First-principles data

| Compound | Symmetry | Case | Theory | Result |
|---|---|---|---|---|
| hexagonal VSi2(11-21) | - | - | r²SCAN | surface energy 2.0 J/m² |
| GeSb2Se6 | P-1 | - | r2SCAN+rVV10 | volume 27 Å³ per atom |
| Pd3SnO5 | P2/m | - | r2SCAN+rVV10 | energy of formation -1.0 eV per atom |
| La2ZnRhSe6 | P1 | - | r2SCAN+rVV10 | volume 24 Å³ per atom |
| Li2CoP4O12 | P2/c | - | HSE | net moment 0.0 μB per atom |
| SrAg2F4 | R-3m | - | r2SCAN+rVV10 | volume 17 Å³ per atom |
| Cu2GeSb2S6(101) | P-42m | - | r2SCAN+rVV10 | surface energy 0.3 J/m² |
| Ni3NbO6 | P-1 | - | r2SCAN+U | volume 10 Å³ per atom |
| AgZn2AlTe4 | I-42m | light: 638, lifetime: 1, gap: HSE06, bands: semilocal | AMSET (on r2SCAN's bands) | mobility of electrons in the cell 601.6 cm²/(V s); mobility of holes in the cell 80.4 cm²/(V s) |
| FePtInO5 | P21 | - | r2SCAN+U | energy of formation -1.4 eV per atom |
| ZnAlGeN3 | Cc | - | r²SCAN | net moment 0.0 μB per atom |
| GaNbMoO7 | Cm | no spin | r2SCAN+rVV10 | energy of formation -2.3 eV per atom |
| MnCoAl2 | I4/mmm | (112) surface | r²SCAN | work function 4.6 eV |
| CuGaO2(100) | Pna2_1 | - | r2SCAN+U+rVV10 | surface energy 1.3 J/m² |
| AgMg2F6 | P4_2/mnm | transition: Néel | r2SCAN linear response, Monte Carlo | Néel temperature by linear response 4.0 K |
| Li12MnO7 | C2 | - | r2SCAN+U | volume 9 Å³ per atom |